Task: estimate the vdW-DF2 result for TiBr2I2 (space group Cmmm, No. 65) (applied [001]–[100] shear of +1.8%) (remark: doubtful: the gap is so narrow that the bands may be inverted).
Answer: harmonic average of the effective mass of holes over crystal directions 1.675 mₑ

Task: estimate the PBEsol result for K2ZrI4Br2 (space group I4/m).
Answer: harmonic average of the effective mass of holes over crystal directions 0.619 mₑ